formula & space group & system & method & remark & result & experiment \\
\hline
BeCd₅S₄Te₂ & P3m1 & - & PBEsol0 & - & computed lowest direct band-gap energy E_dir 1.243 eV & - \\
BaYbCu₂Se₂F₂ & P4mm & constrained to the BaEuCu₂Se₂F₂ lattice & hybrid DFT (HSE06) & doubtful: the pseudopotential, basis or grid may have caused an error; 4f levels left out & computed lowest direct band-gap energy E_dir 2.344 eV & - \\
Pb₂Zn₂SeTe₃ & P4̄m2 & - & PBEsol0 & - & computed lowest direct band-gap energy E_dir 2.009 eV; optical transition energy (median) 4.703 eV & - \\
Y₃Sc₃Ga₂N₈ & R3m & - & hybrid DFT (HSE06) & - & computed lowest direct band-gap energy E_dir 1.958 eV & - \\
Al4BAs5 & I-4m2 & - & optB88-vdW & - & computed lowest direct band-gap energy E_dir 1.115 eV & - \\
Cd₇HgSeTe₇ & Pmm2 & - & BLYP & - & computed lowest direct band-gap energy E_dir 0.324 eV & - \\
Mg₃Zn₅S₆Se₂ & P3m1 & constrained to the Cd₃Zn₅S₆Se₂ lattice & hybrid DFT (HSE06) & - & computed lowest direct band-gap energy E_dir 2.645 eV & - \\
SrLaAgSe₃ & C2/m & ε_biax = +1.5% in the (010) plane & hybrid DFT (HSE06) & - & computed lowest direct band-gap energy E_dir 1.750 eV; strain energy E_s 3.506 meV/atom; average of the two in-plane principal stresses (tension taken as positive) 1.234 GPa & - \\
Al₄P₃Bi & I4̄2m & - & DFT (r2SCAN) & - & computed lowest direct band-gap energy E_dir 1.338 eV & - \\
CdIn₄Se₇ & C2/c & constrained to the CdGa₄Se₇ lattice & GW (G0W0@r²SCAN) & - & computed lowest direct band-gap energy E_dir 1.368 eV & - \\
H₈NC₃Cl & P2₁/c & under uniaxial strain of -1.2% in the [010] direction & DD-RSH-CAM & - & computed lowest direct band-gap energy E_dir 9.509 eV & - \\
C3H9ISn & P21/m & at 4.5 GPa & MN15-L & doubtful: the cells may differ in a second way, such as a distortion that only some of them made, so their differences needn't come from the stated change & computed lowest direct band-gap energy E_dir 3.952 eV & - \\
YAlCO & R3̄m & under uniaxial strain of -2.4% in the [112̄0] direction & M11 & - & computed lowest direct band-gap energy E_dir 6.974 eV & - \\
cubic CsPbBr₃ & - & - & DFT (r2SCAN) & - & computed lowest direct band-gap energy E_dir 2.058 eV & - \\
Ga₂HfO₅ & Cmcm & - & hybrid DFT (HSE06) & - & computed lowest direct band-gap energy E_dir 5.243 eV; optical transition energy (median) 11.33 eV & - \\
ScCl₃ & P6₃/m & - & hybrid DFT (HSE06) & - & computed lowest direct band-gap energy E_dir 4.614 eV & - \\
C₁₆H₁₁BrO & P2₁/c & pressurized to 1 GPa & DD-r²SCANH & - & computed lowest direct band-gap energy E_dir 3.628 eV & - \\
C18H10Se2 & P21/c & - & DD-PBE0 & - & computed lowest direct band-gap energy E_dir 3.671 eV & - \\
ordered Si₀.₅Ge₀.₅O₂ & I4̄ & - & GW (G0W0@HSE06) & - & computed lowest direct band-gap energy E_dir 8.850 eV; optical transition energy (median) 16.29 eV & - \\
CuPN2 & I-42d & - & hybrid DFT (HSE06) & - & computed lowest direct band-gap energy E_dir 3.756 eV; direction-averaged hole mass m_h (harmonic mean) 1.613 m_0 & - \\
AgAlS₂ & R3m & - & DFT (r2SCAN) & - & computed lowest direct band-gap energy E_dir 2.242 eV & AgAlS2 (chalcopyrite, I-42d): band gap 3.13 eV \\
SrTa2O6 & P4/mmm & +1% biaxial strain in the (001) plane & hybrid DFT (HSE06) & - & computed lowest direct band-gap energy E_dir 4.172 eV; optical transition energy (median) 9.398 eV; strain energy E_s 3.707 meV/atom; average of the two in-plane principal stresses (tension taken as positive) 4.564 GPa & unstrained SrTa2O6 (orthorhombic, Pnma): band gap 4.4 eV \\
Ge₄SiC₃ & Pmm2 & - & r²SCANh & - & computed lowest direct band-gap energy E_dir 1.267 eV & - \\
C₄H₆I₂N₂Zn & Cmcm & pressurized to 4 GPa & HSE06+D3(BJ) & - & computed lowest direct band-gap energy E_dir 4.587 eV & - \\
InSeBr & P3m1 & - & DFT-LDA & - & computed lowest direct band-gap energy E_dir 1.566 eV & - \\
HfZr3O8 & P-4m2 & - & hybrid DFT (HSE06) & - & computed lowest direct band-gap energy E_dir 5.820 eV & - \\
wurtzite-derived Mg₂PN₃ & - & ε_biax = +2.4% in the (100) plane & mBEEF & - & computed lowest direct band-gap energy E_dir 5.154 eV & - \\
RbLiCuAs & P21/m & +3% biaxial strain in the (001) plane & DSH & - & computed lowest direct band-gap energy E_dir 1.962 eV & - \\
ordered Sn₁.₅Si₁.₅N₄ & Pm & - & PBEsol+D3(BJ) & - & computed lowest direct band-gap energy E_dir 1.777 eV & - \\
C4H6N2O4 & P-1 & at 1 GPa & r²SCAN+D3(BJ)-ATM & - & computed lowest direct band-gap energy E_dir 3.448 eV & - \\
C₂₀H₁₆Br₂ & P1̄ & pressurized to 3 GPa & rVV10 & - & computed lowest direct band-gap energy E_dir 2.873 eV & - \\
Cu2CdSiTe3S & Pc & - & PBEsol+D3(BJ) & - & computed lowest direct band-gap energy E_dir 0.306 eV & - \\